Within PBE, GeSi4C4Sn in Imm2 is found to have a lattice parameter a of 3.128 Å, a cell length b of 18.01 Å, a c of 4.648 Å, a calculated density of 4.460 g/cm³, a ⟨d_NN⟩ of 1.991 Å and a d_min(Si–first shell) of 1.878 Å.
Within LDA, W3MoO12 in P4/mmm is found to have a lattice parameter a of 7.571 Å, a c of 3.786 Å, a calculated density of 6.423 g/cm³, a ⟨d_NN⟩ of 1.891 Å, a d_min(O–first shell) of 1.887 Å and a maximum first-shell bond length around oxygen of 1.899 Å.
Cd1 Mg2 Te4 Zn1 in Pm (Pm ordered phase, 46% dissimilar pairs) was studied in PBE, where its lattice parameter a equals 7.477 Å, its cell length b equals 4.550 Å, its c equals 7.910 Å, its calculated density equals 4.546 g/cm³ and its ⟨d_NN⟩ equals 2.756 Å.
Within PBE, Ga2 N1 P1 in R3m is found to have a lattice parameter a of 3.561 Å, a c of 17.66 Å, a calculated density of 4.736 g/cm³ and a ⟨d_NN⟩ of 2.089 Å.
Within PBE, ordered Pd₂Ge₀.₅Si₀.₅ in P-6m2 is found to have a lattice parameter a of 4.254 Å, a c of 5.699 Å, a calculated density of 9.788 g/cm³ and a ⟨d_NN⟩ of 2.572 Å.
Within PBE, a sheet of Bi2 Se3 is found to have a lattice parameter a of 4.179 Å, a ⟨d_NN⟩ of 2.922 Å and a vertical distance between the top and bottom atoms of 7.040 Å.
Within PBEsol, Ag1 Au1 Mg1 Sn1 in F-43m is found to have a lattice parameter a of 6.718 Å, a calculated density of 9.811 g/cm³, a ⟨d_NN⟩ of 2.909 Å, a d_min(Sn–first shell) of 2.909 Å and a maximum first-shell bond length around tin of 2.909 Å.
ordered Mg₀.₇₅Zn₀.₂₅O in Cmmm (uniaxial [010] strain of -1.6%) was studied in PBE, where its lattice parameter a equals 6.068 Å, its cell length b equals 8.402 Å, its c equals 3.038 Å, its calculated density equals 4.338 g/cm³, its ⟨d_NN⟩ equals 2.096 Å and its d_min(Zn–first shell) equals 2.118 Å.